Computed values

When wz-Al0.75Sc0.25N:Ca,Hf with 4.17% Ca and 4.17% Hf as percentages of all cation sites (zero pressure, single Al32Sc12Hf2Ca2N48 SQS realization, lowest switching path found with all atoms free to move independently, 48 f.u.) is calculated with HSE06 on r2SCAN+rVV10 geometries (remark: not checked against measurements), the switching barrier is 62.8 meV per formula unit.
When a Ga atom (bonded to 4 O; 3.57 Å from the defect) at interstitial H (charge -1; as a hydroxyl; nearest metals Ga at 2.4 Å, Ga at 2.5 Å, Ga at 2.7 Å, Ga at 3.3 Å and Ga at 3.3 Å) in amorphous Ga2O3 is calculated with DFT (r2SCAN) (remark: such values missed their lab check; a learned potential made the glass; metals trap two of the electrons; includes a lasting rearrangement of the glass), the quadrupole coupling C_Q of ⁷¹Ga is -13.3 MHz and the field-gradient asymmetry η is 0.39.
When niobium substituting for silicon (Nb_Si) in hafnon (HfSiO4) is calculated with r2SCAN with HSE06 band edges (remark: a further charge may be stable; the carriers may be the host's own; a charge may not be stable; this method missed its lab check), the lowest stable charge is -5 e.
We ran r2SCAN+rVV10//rev-vdW-DF2 on SiH3CH3 adsorbed on Si-terminated CoSi2(111) precovered with 2.7 Me-amd per nm² (1.49 nm² cell, Me-amd: N,N'-dimethylacetamidinate) (remark: the same calculation in rev-vdW-DF2 missed its lab check on clean surfaces; the layer rearranges into a lower form than its reference; the layer has a lower arrangement that the search missed; the clean surface's cell may differ in width) and found that its change in adsorption energy from the clean surface (positive if weaker) is -0.20 eV.
We ran rev-vdW-DF2 on an ordered monolayer of the carboxylic acid C12H22O2 (R-COOH → RCOO* + H*, R = undec-10-enyl, H* on a surface anion) on clean monoclinic WO3(001) (3.69 molecules/nm², 2 per cell) (remark: not checked against measurements; protons moved, so the layer isn't quite the equation's product) and found that its reaction energy per molecule (from the uncoated surface and the gas, negative if favourable) is -2.05 eV and its reaction energy per area (from the uncoated surface and the gas, negative if favourable) is -7.6 eV/nm².
We ran HSE06 on r2SCAN geometries on an O atom (bonded to 4 In; 3.55 Å from the defect) at an O vacancy holding one H (charge +1; as H on metal; the missing O was bonded to 1 In and 2 Ga; nearest metals In at 1.6 Å, Ga at 1.9 Å, Ga at 3.2 Å, In at 3.2 Å and Ga at 3.3 Å) in In-Ga-O in the amorphous phase (In:Ga at. ratio 2:1) (remark: such values missed their lab check; a learned potential made the glass; includes a lasting rearrangement of the glass) and found that its quadrupole coupling C_Q of ¹⁷O is 1.16 MHz.
We ran harmonic transition-state theory on optB88-vdW//rev-vdW-DF2 on AlH2(N(CH3)2)* → AlH(N(CH3)2)* + H* on Al-terminated NiAl(100) (remark: the same calculation in rev-vdW-DF2 missed its lab check on barriers) and found that its log10 of the forward rate constant in s⁻¹ (200 °C) is 9.6, its log10 of the forward rate constant in s⁻¹ (300 °C) is 10.3, its log10 of the forward rate constant in s⁻¹ (400 °C) is 10.8, its log10 of the backward rate constant in s⁻¹ (300 °C, per site at unit coverages) is 10.0 and its log10 of the reaction probability per collision from the gas (300 °C) is 0.0.
We ran PBE0-D3(BJ)/SMD//B3LYP-D4 on the aqueous oxidation of the Si-Ge bond of Si(GeH3)(OH)F-GeH3 (a cluster model of SiGe) by HO2⁻ (3 further explicit waters, etchant at 1 mol/L, multistep oxidation) (remark: this method missed its lab check; ωB97M-V's barriers for Ge and SiGe are far above those from measured etch rates) and found that its Gibbs energy barrier at 25 °C (largest rise from the reactants or any minimum reached first) is 44.7 kJ/mol and its log10 of the Eyring rate per bond in s⁻¹ (25 °C, 1 mol/L of etchant) is 5.0.
We ran r2SCAN ΔSCF on r2SCAN+rVV10 geometries on a C atom (in C5H2F6O2; bonded to H and 2 C) of reacted hexafluoroacetylacetone (enol) (inserted into a surface Si-Si bond) on NH2- and H-passivated Si(100)-2×1 (one of each per dimer, NH2 lining one side of the row and H the other) (coverage 0.85 × 10¹⁴ cm⁻²) (remark: not checked against measurements; other products may be lower) and found that its core-level C 1s binding-energy shift (relative to C bonded to H and 2 C in gaseous Hhfac) is -2.68 eV, its initial-state part of the C 1s shift (relative to C bonded to H and 2 C in gaseous Hhfac) is -0.94 eV and its final-state (screening) part of the C 1s shift (relative to C bonded to H and 2 C in gaseous Hhfac) is -1.74 eV.
We ran PBEsol on rescaled r2SCAN geometries on an isolated [2-1-10] nanowire with a diameter of 0.81 nm, made of Ta2N (P-3m1) (wire stoichiometry Ta8N4, 12 atoms in the 1D unit cell, temperature 300 K, axial current flow) (remark: not checked against measurements) and found that its ballistic conductance (Fermi level shifted by -0.2 eV) is 3.73 G₀, its ballistic conductance (Fermi level shifted by -0.1 eV) is 2.80 G₀, its ballistic conductance (Fermi level shifted by +0.1 eV) is 3.86 G₀ and its ballistic conductance (Fermi level shifted by +0.2 eV) is 4.15 G₀.
We ran RPBE ΔSCF on r2SCAN+rVV10 geometries on a C atom (in C12H9Co2O6; bonded to O and Co, and to Pt of the surface; one of 4 alike) of reacted dicobalt hexacarbonyl tert-butylacetylene (split into C12H9Co2O6 (on Pt) and H (on Pt)) on pristine Pt(111) (coverage 0.94 × 10¹⁴ cm⁻²) (remark: not checked against measurements; other products may be lower) and found that its core-level C 1s binding-energy shift (relative to C bonded to O and Co in gaseous CCTBA, a mean over 6 such atoms, after adding the adsorbate-free surface's work function) is -1.79 eV.
When the carbon–vacancy complex (C_O–V_O) in m-HfO2 (4-fold Hf-coordinated O site (mean distance 2.20 Å) and 3-fold Hf-coordinated O site (mean distance 2.08 Å), total magnetic moment 1 μB for q = +3 and 0 μB for q = +2, metastable configuration for q = +3) is calculated with DFT (r2SCAN) (remark: it has rearranged away from the named sites; one charge is never the lowest (negative U); such values missed their lab check), the emission width at 0 K (electron capture at charge +3) is 0.47 eV.